Formula  Space group  Functional  Result
CoRh3Zn2  P4/mmm  r²SCAN  volume 13 Å³ per atom
Pd12Au3Ge  P4/mmm  r²SCAN  resistivity times mean free path along worst axis 10.6 ×10⁻¹⁶ Ω m²; spin polarisation of current 3 %